Calculated properties

| Crystal | Space group | Functional | Remark | Result |
|---|---|---|---|---|
| Y4SbTe7 | P-4m2 | r2SCAN+rVV10 | - | 4d-projected electron count per Y site in the occupied bands 2.0; 5s-projected electron count per Sb site in the occupied bands 1.7; barycentre of the filled part of the Sb 5s band referenced to the Fermi energy -9.26 eV; 5p-projected electron count per Sb site in the occupied bands 3.4; barycentre of the filled part of the Sb 5p band referenced to the Fermi energy -3.12 eV; 5s-projected electron count per Te site in the occupied bands 1.8 |
| crawfordite (Na3Sr(CO3)(PO4)) | - | DFT (r2SCAN) | - | mh at 20° to the (100) plane normal 3.1 mₑ; hole eff. mass (10° from [10−1]) 5.2 mₑ; hole mass along the b-axis 28 mₑ |
| GdHBrF | R-3m | r2SCAN+rVV10 | - | convex hull distance ΔE_hull 38 meV per atom; E_coh 4.69 eV atom⁻¹; D_calc 6.32 g/cm^3 |
| La7Sn3N2 | Cmmm | DFT (r2SCAN) | - | average atomic basin volume of lanthanum from Bader analysis 24.5 Å³; average atomic basin volume of tin from Bader analysis 43.4 Å³; average atomic basin volume of nitrogen from Bader analysis 14.7 Å³ |
| Ca5Y | P4/mmm | DFT (r2SCAN) | - | Ca–Y nearest-neighbor distance 3.73 angstrom; first-neighbor distance r(Ca–Ca) 3.88 angstrom |
| SrCdInGa2 | I-4m2 | DFT (r2SCAN) | - | real part of the relative permittivity at 633 nm 6.9; imaginary part of the dielectric function at 633 nm 27 |
| Tb12Os5C15 | P-62m | DFT (r2SCAN) | - | bulk modulus 127 GPa |
| LiTaS3 | C2/m | DFT (r2SCAN) | - | convex hull distance ΔE_hull 24 meV per atom; E_coh 4.89 eV atom⁻¹; D_calc 4.71 g/cm^3; E_form (SOC) -1.211 eV atom⁻¹ |
| Na3GaBr4 | Cmmm | r2SCAN+rVV10 | - | electron DOS mass mde 1.3 mₑ; effective density of states at the conduction band edge at 300 K 3.6e+19 cm^-3; energy separation between the two lowest conduction bands 0.50 eV; hole effective mass mp* 1.8 mₑ; valence-band density-of-states effective mass 5.6 mₑ; valence band effective density of states Nv at 300 K 3.3e+20 cm^-3 |
| stetindite (cerium(IV) silicate) | - | DFT (r2SCAN) | - | average atomic basin volume of cerium from Bader analysis 14.7 Å³; average atomic basin volume of silicon from Bader analysis 2.9 Å³; average atomic basin volume of oxygen from Bader analysis 14.7 Å³ |
| Tl2AgVSe4 | Fddd | r2SCAN+rVV10 | - | electric field gradient Vzz at Tl -4.09 ×10²¹ V/m²; electric field gradient asymmetry η at the thallium nucleus 0.60; electric field gradient Vzz at Ag -4.82 ×10²¹ V/m²; electric field gradient asymmetry η at the silver nucleus 0.37; electric field gradient Vzz at V 2.53 ×10²¹ V/m²; electric field gradient asymmetry η at the vanadium nucleus 0.33 |
| HoIrF7 | P2_1 | r2SCAN shifted to the HSE06 gap | 4f levels left out | calculated absorption onset energy minus bandgap 0.00 eV; direct absorption onset at α = 10 μm⁻¹ 2.24 eV; absorption coefficient at 589 nm from direct transitions 0.00 per μm; maximum theoretical PV efficiency for a 0.5-micrometer-thick absorber (direct absorption only) 8.5 % |
| SrPbGeO4 | P2_12_12_1 | DFT (r2SCAN) | - | K/G 1.69; speed of sound (longitudinal) 4.20 km/s; transverse wave speed cT 2.41 km/s; average elastic wave velocity vm 2.68 km/s; characteristic Debye temperature Θ 319 K; theoretical minimum κL 0.80 W m-1 K-1 |
| YPd2In2 | P4/nmm | DFT (r2SCAN) | - | bare conduction-electron plasma energy Ep 4.47 eV; lowest bare plasma energy over all polarisations 2.96 eV; lowest plasmon energy 11.63 eV; localized surface plasmon resonance quality factor −ε1/ε2 at 633 nm 0.74; solar-weighted absorptance of an optically thick sample 37 %; luminous transmittance T_lum for a 10 nm thin film 42 % |
| Mn3TiO6 | P1 | r2SCAN+U | - | volume 11 Å3/atom |
| La6Si2AsI3 | C2/m | r2SCAN+rVV10 | - | volume 33 Å3/atom |
| KAgRe2O8 | C2/m | DFT (r2SCAN) | - | calculated Eg 2.9 eV |
| Y4ScZn5 | P4/mmm | DFT (r2SCAN) | - | interband ε2 at 0.5 eV 17; interband ε2 at 0.75 eV 8.4; interband ε2 at 1 eV 12; interband ε2 at 1.25 eV 16; interband ε2 at 1.5 eV 21; interband ε2 at 2 eV 17 |
| SrCa2Au | Pnma | DFT (r2SCAN) | - | Ca–Au nearest-neighbor distance 3.04 angstrom; Sr–Au nearest-neighbor distance 3.14 angstrom |
| YCrF7 | P2_1/c | hybrid DFT (HSE06) | - | calculated minimum direct energy gap 3.07 eV |
| ScCo4Ge2 | P4_2/mnm | DFT (r2SCAN) | - | Curie point 840 K; magnetic transition temperature (MFA) 1300 K; Weiss constant θ 1300 K; magnon band width 767 meV |
| NdPt4In | F-43m | DFT (r2SCAN) | - | N(EF) with SOC 0.49 per eV per atom |
| Bi2MnF12 | P1 | r2SCAN+U | - | modulus of rigidity 20.1 GPa; Young's modulus E 49.3 GPa; Poisson's ratio ν 0.23; D_calc 5.79 g/cm^3; bulk modulus 24.1 GPa; universal elastic anisotropy index 3.5 |
| LiSr2OsN4 | P2_1/m | DFT (r2SCAN) | - | magnetic moment 0.0 μB/atom |